Computed values

Formula & Space group & Case & Theory & r2SCAN+vdW rms vibrational amplitude of Rb per Cartesian direction at 298 K [Å] \\
\hline
cesium rubidium silver antimonide Cs2Rb3AgSb2 & R-3m, no. 166 & element: Rb & r2SCAN+rVV10, harmonic & 0.221 \\
cesium rubidium platinum phosphide CsRbPtP2 & Cmcm, no. 63 & - & r2SCAN+rVV10, harmonic & 0.144 \\